Within PET-MAD-S 1.6+D3(BJ) (machine-learned potential), monoclinic LuGaCl6 (space group C2) is found to have a modulus of rigidity (Hill average) of 9.53 GPa, a Young's modulus (Voigt–Reuss–Hill average) of 24.03 GPa and a Hill-averaged Poisson ratio of 0.260.
tetragonal Co2PtCu (space group P4mm) was studied in PET-OMat-S (machine-learned potential), where its modulus of rigidity (Hill average) equals 82.13 GPa, its Young's modulus (Voigt–Reuss–Hill average) equals 214.6 GPa, its stiffness matrix element C11 equals 319.6 GPa, its stiffness matrix element C12 equals 102.5 GPa, its stiffness matrix element C13 equals 152.9 GPa and its stiffness matrix element C33 equals 218.7 GPa.
Within PET-OMAD-S (machine-learned potential), rhombohedral Zr5Sn2C3 (space group R-3m) is found to have a modulus of rigidity (Hill average) of 84.28 GPa, a Young's modulus (Voigt–Reuss–Hill average) of 208.5 GPa, a stiffness matrix element C11 of 244.9 GPa, a stiffness matrix element C12 of 79.53 GPa, a stiffness matrix element C13 of 75.52 GPa and a stiffness matrix element C33 of 239.9 GPa.
tetragonal Pt2CoAl3 (space group P4/mmm) was studied in MACE-MPA-0 (machine-learned potential), where its modulus of rigidity (Hill average) equals 63.14 GPa, its Young's modulus (Voigt–Reuss–Hill average) equals 171.8 GPa, its stiffness matrix element C11 equals 284.2 GPa, its stiffness matrix element C12 equals 149.0 GPa, its stiffness matrix element C13 equals 184.1 GPa and its stiffness matrix element C33 equals 243.4 GPa.
Ti2V3N5 (space group P-6m2) was studied in SevenNet-l3i5 (machine-learned potential), where its modulus of rigidity (Hill average) equals 102.4 GPa, its Young's modulus (Voigt–Reuss–Hill average) equals 273.0 GPa, its stiffness matrix element C11 equals 384.1 GPa, its stiffness matrix element C12 equals 201.2 GPa, its stiffness matrix element C13 equals 151.6 GPa and its stiffness matrix element C33 equals 738.0 GPa.
Within GFN1-xTB (tight binding), monoclinic Pb4Bi4Se5Te5 (space group Pm) is found to have a modulus of rigidity (Hill average) of 19.96 GPa, a Young's modulus (Voigt–Reuss–Hill average) of 53.55 GPa and a Hill-averaged Poisson ratio of 0.341.
hexagonal FeNi5 (space group P-62m) was studied in SevenNet-0 (machine-learned potential), where its modulus of rigidity (Hill average) equals 69.47 GPa, its Young's modulus (Voigt–Reuss–Hill average) equals 184.7 GPa, its stiffness matrix element C11 equals 278.3 GPa, its stiffness matrix element C12 equals 152.6 GPa, its stiffness matrix element C13 equals 108.9 GPa and its stiffness matrix element C33 equals 325.1 GPa.
Within PET-OMat-S (machine-learned potential), Y3Zn4Al2 (space group C2/m) is found to have a modulus of rigidity (Hill average) of 47.37 GPa, a Young's modulus (Voigt–Reuss–Hill average) of 115.8 GPa, a Hill-averaged Poisson ratio of 0.223, a polycrystalline longitudinal elastic wave velocity v_l of 5.055 km s⁻¹, a polycrystalline shear wave velocity of 3.020 km s⁻¹ and a Debye temperature from elastic constants of 362.5 K.
Within PET-OMat-S (machine-learned potential), tetragonal ZrVCu2Sn4 (space group P4mm) (at the lattice parameters of ZrVCu2Ge4) is found to have a modulus of rigidity (Hill average) of 68.25 GPa, a Young's modulus (Voigt–Reuss–Hill average) of 187.6 GPa, a stiffness matrix element C11 of 329.4 GPa, a stiffness matrix element C12 of 301.3 GPa, a stiffness matrix element C13 of 192.8 GPa and a stiffness matrix element C33 of 273.7 GPa.
orthorhombic Nb3CAs (space group Cmcm) was studied in PET-OMAD-S (machine-learned potential), where its modulus of rigidity (Hill average) equals 76.79 GPa, its Young's modulus (Voigt–Reuss–Hill average) equals 202.6 GPa, its Hill-averaged Poisson ratio equals 0.319, its polycrystalline longitudinal elastic wave velocity v_l equals 5.881 km s⁻¹, its polycrystalline shear wave velocity equals 3.033 km s⁻¹ and its Debye temperature from elastic constants equals 414.2 K.
Within SevenNet-l3i5 (machine-learned potential), tetragonal Nb5MoCo4 (space group P4/mmm) is found to have a modulus of rigidity (Hill average) of 27.17 GPa, a Young's modulus (Voigt–Reuss–Hill average) of 77.91 GPa, a stiffness matrix element C11 of 217.6 GPa, a stiffness matrix element C12 of 190.1 GPa, a stiffness matrix element C13 of 169.7 GPa and a stiffness matrix element C33 of 276.3 GPa.
Within PET-OMat-S (machine-learned potential), tetragonal ZrCrW (space group P-4m2) is found to have a modulus of rigidity (Hill average) of 71.05 GPa, a Young's modulus (Voigt–Reuss–Hill average) of 188.4 GPa, a stiffness matrix element C11 of 289.2 GPa, a stiffness matrix element C12 of 118.2 GPa, a stiffness matrix element C13 of 138.9 GPa and a stiffness matrix element C33 of 253.5 GPa.
Within PET-OMAD-S (machine-learned potential), trigonal Sn3Pb2Si (space group P3m1) is found to have a modulus of rigidity (Hill average) of 14.06 GPa, a Young's modulus (Voigt–Reuss–Hill average) of 37.60 GPa, a stiffness matrix element C11 of 58.93 GPa, a stiffness matrix element C12 of 27.73 GPa, a stiffness matrix element C13 of 26.88 GPa and a stiffness matrix element C33 of 65.95 GPa.
monoclinic Cs3KO8 (space group C2) was studied in SevenNet-l3i5 (machine-learned potential), where its modulus of rigidity (Hill average) equals 6.13 GPa, its Young's modulus (Voigt–Reuss–Hill average) equals 16.16 GPa, its Hill-averaged Poisson ratio equals 0.317, its polycrystalline longitudinal elastic wave velocity v_l equals 2.619 km s⁻¹, its polycrystalline shear wave velocity equals 1.355 km s⁻¹ and its Debye temperature from elastic constants equals 157.8 K.
Within GGA-PBEsol, tetragonal Pd6AuCu (space group P4/mmm) is found to have a modulus of rigidity (Hill average) of 58.54 GPa, a Young's modulus (Voigt–Reuss–Hill average) of 159.8 GPa, a stiffness matrix element C11 of 241.8 GPa, a stiffness matrix element C12 of 174.2 GPa, a stiffness matrix element C13 of 174.3 GPa and a stiffness matrix element C33 of 240.5 GPa.
Within PET-OMAD-S (machine-learned potential), tetragonal Sr2HgGe (space group P4/mmm) (ordering with P4/mmm symmetry, 67% of pairs unlike) is found to have a modulus of rigidity (Hill average) of 23.03 GPa, a Young's modulus (Voigt–Reuss–Hill average) of 56.62 GPa, a Γ-point frequency of the computational cell's topmost phonon branch of 134.7 cm^-1, an energy difference ΔE with respect to the Fm-3m ordered configuration of 39.54 meV/atom, a Hill-averaged Poisson ratio of 0.230 and a polycrystalline longitudinal elastic wave velocity v_l of 3.175 km s⁻¹.
Within SevenNet-l3i5 (machine-learned potential), cubic Ru7Co (space group Fm-3m) is found to have a modulus of rigidity (Hill average) of 90.73 GPa, a Young's modulus (Voigt–Reuss–Hill average) of 248.1 GPa, a stiffness matrix element C11 of 384.8 GPa, a stiffness matrix element C12 of 273.6 GPa, a stiffness matrix element C44 of 126.0 GPa and a Hill-averaged Poisson ratio of 0.367.
Within PET-OMat-S (machine-learned potential), orthorhombic Ru2Sn3Pb (space group Fmm2) is found to have a modulus of rigidity (Hill average) of 52.98 GPa, a Young's modulus (Voigt–Reuss–Hill average) of 136.6 GPa, a Hill-averaged Poisson ratio of 0.289, a polycrystalline longitudinal elastic wave velocity v_l of 4.169 km s⁻¹, a polycrystalline shear wave velocity of 2.272 km s⁻¹ and a Debye temperature from elastic constants of 275.0 K.
rhombohedral Ti3TaCo4 (space group R-3m) was studied in EAM (force field), where its modulus of rigidity (Hill average) equals 28.36 GPa, its Young's modulus (Voigt–Reuss–Hill average) equals 79.70 GPa, its stiffness matrix element C11 equals 229.5 GPa, its stiffness matrix element C12 equals 110.5 GPa, its stiffness matrix element C13 equals 80.05 GPa and its stiffness matrix element C33 equals 261.1 GPa.
orthorhombic MnLi4Au (space group Cmmm) was studied in SevenNet-l3i5 (machine-learned potential) (remark: not the ground state), where its modulus of rigidity (Hill average) equals 19.33 GPa, its Young's modulus (Voigt–Reuss–Hill average) equals 51.51 GPa, its Γ-point frequency of the computational cell's topmost phonon branch equals 402.9 cm^-1, its Hill-averaged Poisson ratio equals 0.332, its polycrystalline longitudinal elastic wave velocity v_l equals 3.909 km s⁻¹ and its polycrystalline shear wave velocity equals 1.959 km s⁻¹.
Within EAM (force field), CoNiCu5 (space group Cm) is found to have a modulus of rigidity (Hill average) of 59.60 GPa, a Young's modulus (Voigt–Reuss–Hill average) of 155.0 GPa, a Hill-averaged Poisson ratio of 0.300, a polycrystalline longitudinal elastic wave velocity v_l of 4.842 km s⁻¹, a polycrystalline shear wave velocity of 2.587 km s⁻¹ and a Debye temperature from elastic constants of 380.1 K.
orthorhombic VCu2 (space group Immm) was studied in PET-OMat-S (machine-learned potential), where its modulus of rigidity (Hill average) equals 55.26 GPa, its Young's modulus (Voigt–Reuss–Hill average) equals 148.7 GPa, its Γ-point frequency of the computational cell's topmost phonon branch equals 282.7 cm^-1, its Hill-averaged Poisson ratio equals 0.346, its polycrystalline longitudinal elastic wave velocity v_l equals 5.394 km s⁻¹ and its polycrystalline shear wave velocity equals 2.620 km s⁻¹.
Within GGA-PBEsol, rhombohedral AlGa3Sb2As2 (space group R3m) is found to have a modulus of rigidity (Hill average) of 33.98 GPa, a Young's modulus (Voigt–Reuss–Hill average) of 85.59 GPa, a stiffness matrix element C11 of 109.4 GPa, a stiffness matrix element C12 of 38.03 GPa, a stiffness matrix element C13 of 29.74 GPa and a stiffness matrix element C33 of 120.1 GPa.
Cd2ZnTe3 (space group P3m1) was studied in MACE-MPA-0 (machine-learned potential), where its modulus of rigidity (Hill average) equals 13.55 GPa, its Young's modulus (Voigt–Reuss–Hill average) equals 36.18 GPa, its stiffness matrix element C11 equals 57.78 GPa, its stiffness matrix element C12 equals 26.90 GPa, its stiffness matrix element C13 equals 23.09 GPa and its stiffness matrix element C33 equals 68.08 GPa.
Within PET-OMat-S (machine-learned potential), CuZrP2 (space group P4/nmm) is found to have a modulus of rigidity (Hill average) of 71.15 GPa, a Young's modulus (Voigt–Reuss–Hill average) of 181.6 GPa, a stiffness matrix element C11 of 231.4 GPa, a stiffness matrix element C12 of 84.20 GPa, a stiffness matrix element C13 of 94.48 GPa and a stiffness matrix element C33 of 207.8 GPa.
Within LDA+SOC, tetragonal KLaBr4 (space group P4/mmm) is found to have a modulus of rigidity (Hill average) of 12.84 GPa, a Young's modulus (Voigt–Reuss–Hill average) of 33.76 GPa, a stiffness matrix element C11 of 57.21 GPa, a stiffness matrix element C12 of 35.35 GPa and a stiffness matrix element C13 of 14.91 GPa.
HfTi2NiSi4 (space group Pm) was studied in MACE-MPA-0 (machine-learned potential), where its modulus of rigidity (Hill average) equals 52.41 GPa, its Young's modulus (Voigt–Reuss–Hill average) equals 141.2 GPa, its Hill-averaged Poisson ratio equals 0.347, its polycrystalline longitudinal elastic wave velocity v_l equals 5.943 km s⁻¹, its polycrystalline shear wave velocity equals 2.880 km s⁻¹ and its Debye temperature from elastic constants equals 394.0 K.
tetragonal CsNaZn2P2 (space group P4mm) was studied in MACE-MPA-0 (machine-learned potential), where its modulus of rigidity (Hill average) equals 10.51 GPa, its Young's modulus (Voigt–Reuss–Hill average) equals 28.15 GPa, its stiffness matrix element C11 equals 73.55 GPa, its stiffness matrix element C12 equals 19.81 GPa, its stiffness matrix element C13 equals 18.68 GPa and its stiffness matrix element C33 equals 28.56 GPa.
MgLaYAl (space group P-43m) was studied in MACE-MPA-0 (machine-learned potential), where its modulus of rigidity (Hill average) equals 26.87 GPa, its Young's modulus (Voigt–Reuss–Hill average) equals 67.68 GPa, its Γ-point frequency of the computational cell's topmost phonon branch equals 211.7 cm^-1, its energy difference ΔE with respect to the F-43m ordered configuration equals 11.92 meV/atom, its Hill-averaged Poisson ratio equals 0.260 and its polycrystalline longitudinal elastic wave velocity v_l equals 4.405 km s⁻¹.
Hf3Ta2Co2 (space group C2/m) was studied in SevenNet-0 (machine-learned potential), where its modulus of rigidity (Hill average) equals 18.45 GPa, its Young's modulus (Voigt–Reuss–Hill average) equals 53.05 GPa, its Hill-averaged Poisson ratio equals 0.438, its polycrystalline longitudinal elastic wave velocity v_l equals 3.493 km s⁻¹, its polycrystalline shear wave velocity equals 1.161 km s⁻¹ and its Debye temperature from elastic constants equals 151.2 K.
Within PET-OMat-S (machine-learned potential), Mg4NiRhPd2Sb4 (space group I222) is found to have a modulus of rigidity (Hill average) of 21.89 GPa, a Young's modulus (Voigt–Reuss–Hill average) of 59.63 GPa, a Hill-averaged Poisson ratio of 0.362, a polycrystalline longitudinal elastic wave velocity v_l of 3.909 km s⁻¹, a polycrystalline shear wave velocity of 1.816 km s⁻¹ and a Debye temperature from elastic constants of 224.4 K.
Within PET-OMat-S (machine-learned potential), In3Al3P4As2 (space group P3m1) is found to have a modulus of rigidity (Hill average) of 35.10 GPa, a Young's modulus (Voigt–Reuss–Hill average) of 89.11 GPa, a stiffness matrix element C11 of 116.0 GPa, a stiffness matrix element C12 of 41.14 GPa, a stiffness matrix element C13 of 33.76 GPa and a stiffness matrix element C33 of 130.4 GPa.